Calculated properties

- NaBaBi (P6̄2m), +1.5% equibiaxial strain in (0001): SevenNet-0 (machine-learned potential) strain energy per atom 1.845 meV/atom, average in-plane normal stress (+ tensile, − compressive) 0.493 GPa
- Al₄HfZrC₅ (R3m), +1.6% equibiaxial strain in (0001): MACE-MPA-0 (machine-learned potential) strain energy per atom 7.865 meV/atom, average in-plane normal stress (+ tensile, − compressive) 6.200 GPa
- In₂GaBi₃ (C222), -0.8% equibiaxial strain in (100): GGA-PBEsol (remark: doubtful) strain energy per atom 0.839 meV/atom
- CaNi2O4 (I41/a), +3.6% biaxial strain in the (001) plane, other dimensions held: MACE-MPA-0 (machine-learned potential) strain energy per atom 16.71 meV/atom, average in-plane normal stress (+ tensile, − compressive) 6.075 GPa
- molybdenum diselenide, sheet, ε_biax = +1.5% in plane: GGA-PBE strain energy per atom 5.519 meV/atom, avg. in-plane σ_2D (tension > 0) 1.898 N/m
- CaCu5-type LaCo₅, -1% equibiaxial strain in (0001): CHGNet 0.3.0 (machine-learned potential) strain energy per atom 1.519 meV/atom, average in-plane normal stress (+ tensile, − compressive) -1.636 GPa
- Al₂PAs (P3m1), -1% equibiaxial strain in (0001): r²SCAN strain energy per atom 2.565 meV/atom, average in-plane normal stress (+ tensile, − compressive) -1.927 GPa
- Al₇P₃As₂Sb₂ (R3m), -4.5% (0001) biaxial strain, out-of-plane dimension fixed: SevenNet-0 (machine-learned potential) strain energy per atom 51.36 meV/atom, average in-plane normal stress (+ tensile, − compressive) -8.280 GPa